interstitial O near the interfaces of the Hf0.5Zr0.5O2/SiO2/Si(001) structure, 6.5 Å into the Si from interface 1, the upper (001) face of Si against SiO2, bonded to 2 Si at charge 0, Fermi level at the VBM of Si, against O2 molecules
functional: HISS
remark: one site in one model; not converged with the cell's size; not checked against measurements
formation energy for a defect charge of 0: -3.01 eV

bare TiN(100) surface, one impact of a neutral 50 eV Ar atom, incident at 55° from the normal, on a line that passes 1.89 Å from N at the top and 1.72 Å from Ti 0.2 Å below the top, slab at 0 K, depths below the host's highest atom, negative above it
functional: r2SCAN molecular dynamics
remark: one trajectory, not a mean
instantaneous slab kinetic energy (t = 146.4 fs): 11.67 eV
instantaneous slab kinetic energy (t = 228.9 fs): 7.24 eV

cobalt thermal ALD on the Co(0001) surface by alternating Co2(CO)8 and O3 pulses, doses: 10 Pa for 2 s then 100 Pa for 10 s, with 5 s purges
functional: a mean-field microkinetic model on optB88-vdW//rev-vdW-DF2 (worse than guessing on published processes)
remark: this model missed its lab check; the growth of metal is probably false, as such processes give oxides; the model has no sink for the precursor's carbon, so any that stays limits growth; unlimited, CVD-like growth from an endless supply of gas, with solid C favoured
net GPC (Co, 300 °C): 170000 atoms/nm²
net GPC (Co, 400 °C): 160000 atoms/nm²

alpha-Al2O3 [R-3c], Cl on O's site next to N on O's site, in its lowest form at each charge
functional: HSE06
remark: not checked against measurements
lowest principal elastic dipole moment at charge +2 and E_F = E_v (positive sign: defect expands the lattice): 13.5 eV
intermediate principal component of the defect elastic dipole in charge state +2, Fermi energy at the valence-band maximum, positive for a defect that expands the host: 18.6 eV
highest principal component of the elastic dipole tensor, P_max (charge state +2, Fermi level at the valence band maximum, positive for expansion of the host): 37.0 eV

α-quartz GeO2 [P3121], Hf on Ge's site next to P on Ge's site, charge +1, C1 symmetry, local vibrational mode: the 3rd highest of 9, mainly a stretch of O-P
functional: r²SCAN
remark: its lab check passed, but had no case like this
¹⁶O → ¹⁸O isotope shift of the harmonic frequency for an O atom 1.55 Å from the defect P atom: -15.2 cm⁻¹

Al(CH3)ClF/RuAl(110) with mixed Al/Ru termination
functional: rev-vdW-DF2
ZPE change on adsorption: 0.01 eV
q_ads (Bader): -0.16 e
adsorption-induced work function shift Δφ for a surface area of 1.01 nm² per adsorbate: 0.11 eV
highest adsorbate normal-mode frequency (harmonic approximation): 3029 cm⁻¹

Si2N2O [Cmc21], F on O's site next to P on Si's site, charge -2, C1 symmetry, atom: the defect's F, with 1 Si as neighbours
functional: RPBE at r2SCAN's lattice
highest single-atom vibrational wavenumber with all other atoms frozen: 706 cm⁻¹

Si0.5Ge0.5(001)/SiO2 heterostructure with the Si0.5Ge0.5 epitaxially strained to Si, Si atom (bonded to 3 O at 1.64 to 1.66 Å and 1 Si at 2.51 Å; 1.3 Å from the defect's centre; 3.7 Å into the amorphous SiO2 from the interface) at an O vacancy (charge 0; 4.5 Å into the amorphous SiO2 from the interface) in a stack
functional: HSE06
remark: one small model of the interface; the alloy is an ordered stand-in
ground-state intrinsic atomic orbital charge q_IAO of Si: 1.40 e